Computed values

Zn2SnO4 (P4122) with Ce on 12.5% of the Sn sites (1.5×10²¹ cm⁻³), periodic array of neutral dopants, at the undoped r2SCAN lattice, no spin-orbit coupling
functional: TASK on r²SCAN geometries
remark: not checked against measurements
calculated mean energy of the second-lowest impurity band in the gap (above the valence band edge): 2.72 eV
calculated bottom of the second-lowest impurity band in the gap (above the valence band edge): 2.70 eV
calculated top of the second-lowest impurity band in the gap (above the valence band edge): 2.74 eV
filling of the second-lowest impurity band in the gap: 0.0 %
share on Ce of the second-lowest impurity band in the gap: 97 %
share on Ce's neighbors of the second-lowest impurity band in the gap: 2 %

interstitial indium near the interface between amorphous HfO2 and the underlying amorphous InGaZn4O7, 2.7 Å into the amorphous HfO2 from interface 1, bonded to 5 O at charge +3, bonded to 2 Hf + 3 O at charge +1
functional: HISS
remark: one site in one model; not converged with the cell's size; the same calculation in HSE06 missed its lab check
effective correlation energy U (charge +2): -2.26 eV

aqueous-phase complex formation step [HfF3(H2O)5]⁺ + F⁻ ⇄ [HfF4(H2O)4] + H2O
functional: ωB97M-V/C-PCM//B3LYP-D4 with no outer waters
remark: the same calculation in ωB97M-V/SMD missed its lab check; a structure keeps a stray imaginary mode
log10 of the binding constant at 25 °C: 22.4

amorphous In2O3, In atom (with a share of the trapped electrons; neighbours O at 2.18, 2.25, 2.25 and 2.26 Å; nearest metal In at 3.08 Å; 1.91 Å from the defect) at an O vacancy with one H 3.8 Å away (charge -1; as H on metal; the missing O was bonded to 3 In; the metals nearest to the vacant site are In at 1.8 Å, In at 1.9 Å, In at 2.2 Å, In at 3.5 Å and In at 3.5 Å)
functional: r²SCAN ΔSCF
remark: not checked against measurements; a learned potential made the glass; it may ionize in a larger cell; metals trap two of the electrons, and in HSE06 such forms are almost never as stable as charge +1; without the cell's charged background, about 0.2 eV higher per unit of positive charge
core-level In 3d binding-energy shift (relative to its element's mean in the defect-free film): -0.50 eV

beta-Ga2O3 (space group C2/m), Ca on Ga's site next to In on Ga's site, charge +1, spin 1, on the Ga site with 6 O at a mean 2.00 Å and the Ga site with 6 O at a mean 2.00 Å, about C1 symmetry, nucleus: In with 6 O at 2.07 to 2.22 Å, part of the defect, 3.76 Å from the atom with the most spin
functional: DD-PBE0 on HSE06 geometries
quadrupole coupling eQVzz/h of ¹¹⁵In: 127 MHz
net spin on the atom (in its Voronoi cell): 0.000 electrons

ClF3/β-Si3N4(0001) (clean surface), coverage 0.67 per nm², reacted: split into Cl (on N) and 3 × F (on Si), 3 Cl-F bonds opened
functional: rev-vdW-DF2//r²SCAN+rVV10
remark: not checked against measurements; the surface is metastable, as it has a lower form
reactive adsorption energy from the gas (negative if exothermic): -11.75 eV

Ru(0001), with a quarter layer of O in hcp hollows (2×2), band of the symmetric C-H stretch of CH3 bonded to Pt (2 modes per cell) at the reacting site after the step Pt(MeCp)Me3 → Pt(MeCp)Me2* + Me*, A_cell = 1.0 nm²
functional: rev-vdW-DF2
remark: not checked against measurements; the product may have lower forms
infrared intensity (per cell, field normal to the surface): 9.8 km/mol

Ir (space group Fm-3m), (110) surface, unreconstructed
functional: PBEsol
remark: not checked against measurements
work function: 5.0 eV
experiment: Ir (fcc, Fm-3m): work function 5.42 eV (single crystal, (110) face, field emission retarding potential)

diffusion of Ag through the fcc Rh lattice
functional: r2SCAN
remark: this method missed its lab check
energy of the substitutional Ag above the most stable state of Ag there: 0.00 eV
energy of the pair of substitutional Ag and a vacancy on Rh sites above the most stable state of Ag there: 1.62 eV

amorphous multicomponent oxide with In, Ga and Zn cations in a mole ratio of 5:1:6, O atom (of a hydroxyl; neighbours In at 2.12 Å (which has 5 O), In at 2.14 Å (5 O), In at 2.63 Å (6 O); H at 0.991 Å; 0.99 Å from the defect) at interstitial H (charge +1; as a hydroxyl; nearest metals Ga at 2.6 Å, In at 2.7 Å, In at 2.8 Å, In at 2.9 Å and Zn at 3.3 Å)
functional: r²SCAN ΔSCF
remark: a learned potential made the glass; without the cell's charged background, about 0.2 eV higher per unit of positive charge
core-level O 1s binding-energy shift (relative to its element's mean in the defect-free film): 1.80 eV

amorphous multicomponent oxide with In, Ga and Zn cations in a mole ratio of 1:2:1, Ga atom (bonded to 4 O at 1.80 to 1.85 Å), quenched sample no. 6, free of defects
functional: r²SCAN with semicore states
remark: such values missed their lab check; a learned potential made the glass
quadrupole coupling C_Q of ⁷¹Ga: -9.7 MHz

rhombohedral perovskite LAO, complex of a lanthanum vacancy defect and a silicon dopant on an aluminum site, lowest-energy configuration for each charge state
functional: DD-r²SCAN
remark: rough, as the host's stress is far from linear; not checked against measurements
relaxation volume (charge -2, Fermi level at the valence band top): -6.6 Å³
relaxation volume (charge -2, Fermi level at the conduction band bottom): -4.0 Å³
slope of the formation energy with tensile biaxial strain in the (001) plane (charge -2, Fermi level at the valence band top): 208 meV/%
slope of the formation energy with tensile strain under uniaxial stress along [100] (charge -2, Fermi level at the valence band top): 49 meV/%